Task: estimate the r2SCAN+rVV10 result for Ni2LaMgAs2 (space group P-3m1).
Answer: electronic density of states near the Fermi level (within about 0.2 eV) 0.481 states/eV per atom

Task: estimate the PET-MAD-S 1.6 (machine-learned potential) result for W4Ta3 (space group I4/mmm) (remark: without LO-TO splitting).
Answer: ω_max(Γ) 181 cm^-1

Q: What does DFT-HSE06 give for InLa4Te3 (space group I4/mmm)?
A: The calculated E_gap is 0.00 eV.

Q: What does HSE12 give for Co2FeGe2 (space group Pmma)?
A: The electronic density of states near the Fermi level (within about 0.4 eV) is 0.186 states/eV per atom, the DOS spin polarization near EF is 30.58 % and the largest local spin magnetic moment μ_spin is 3.236 μ_B.